Computed values

formula, space group, case, theory, remark, result
Hf4VBi2, I4/mcm, -, DFT (r2SCAN), -, reflectivity at 450 nm 52 %; reflectivity at 550 nm 53 %; reflectivity at 633 nm 52 %; reflectivity at 650 nm 51 %
hexagonal Zr2Mn4P3, "P-62m, #189", -, DFT (r2SCAN), -, K_0 150 GPa
Ca3Zn2Al4, C2/m, -, DFT (r2SCAN), -, unscreened Drude plasma energy 3.42 eV; smallest eigenvalue of the unscreened plasma frequency tensor 2.96 eV; lowest plasmon energy 12.69 eV; localised surface plasmon Q factor (−ε_1/ε_2) for 633 nm light 0.41; solar energy absorption of an opaque layer 40 %; light transmittance τ_v of a 10 nm layer 25 %
trigonal TmInSnBr6, "P312, #149", -, r2SCAN+rVV10 shifted to the HSE06 gap, 4f levels left out, direct absorption edge (α = 1 μm⁻¹) 3.58 eV; computed offset of the absorption onset above the band gap 0.10 eV; direct absorption edge (α = 10 μm⁻¹) 3.98 eV; direct absorption coefficient at 589 nm 0.00 per μm; theoretical maximum power conversion efficiency of a 0.5 μm thick solar cell from direct absorption 0.9 %
hexagonal BaPb3O4, "P-62c, #190", -, DFT (r2SCAN), -, number of electrons in occupied 2p states per O atom 5.0; DOS-weighted average of E − E_VBM over occupied O 2p states -1.92 eV
C18H20CuN2O4, P-1, -, r2SCAN+rVV10 shifted to the HSE06 gap, -, principal refractive index at 589 nm (32° from b) 1.54; refractive index at 589 nm at 39° to the c axis 1.88; principal refractive index at 589 nm (41° from a) 2.11
BaPdZnIn, R3m, -, DFT (r2SCAN), -, L* (CIELAB colour) 84; a* value -9; CIE b* 31; C* 32
tetragonal HgCd(SeCN)4, "I-4, #82", -, DFT (r2SCAN), -, band gap pressure coefficient -180 meV/GPa; computed bandgap volume deformation potential α_V 1.09 eV; computed slope of the minimum direct gap vs. ln(V/V_0) 1.89 eV; K 6.1 GPa
tetragonal TlBa5I4, "I4/m, #87", -, r2SCAN+rVV10, -, number of electrons in occupied 6s states per Tl atom 1.7; occupied Tl 6s band center relative to the Fermi level -6.05 eV; number of electrons in occupied 6p states per Tl atom 3.9; occupied Tl 6p band center relative to the Fermi level -0.57 eV; number of electrons in occupied 5p states per Ba atom 6.0; occupied Ba 5p band center relative to the Fermi level -14.90 eV
orthorhombic Mn3Sn2, "Pnma, #62", 119Sn Mössbauer spectrum, DFT (r2SCAN), -, mean IS (vs. CaSnO3 or SnO2) 1.80 mm/s
monoclinic RbNa2PbF8, "P2/m, #10", -, DFT (r2SCAN), -, maximum local spin magnetic moment μ_spin within a sphere 0.48 Bohr magnetons
orthorhombic Gd3SbO7, "Cmcm, #63", -, DFT (r2SCAN), -, electron density-of-states effective mass 0.59 mₑ; N_c at room temperature 1.1e+19 per cm³; gap to the next-higher conduction band in the same spin channel 0.65 eV; effective mass (holes) 1.8 mₑ; m_dh* 2.2 mₑ; effective density of states in the valence band at room temperature 8.4e+19 per cm³